First-principles data

[r²SCAN+rVV10] strontium gallium aluminum selenide (SrGaAlSe4) (space group P4/nbm): F_vib(50 K) = 30 meV/atom, F_vib(100 K) = 26 meV/atom, F_vib(200 K) = 4 meV/atom, F_vib(298 K) = -28 meV/atom, F_vib(600 K) = -169 meV/atom, F_vib(1000 K) = -415 meV/atom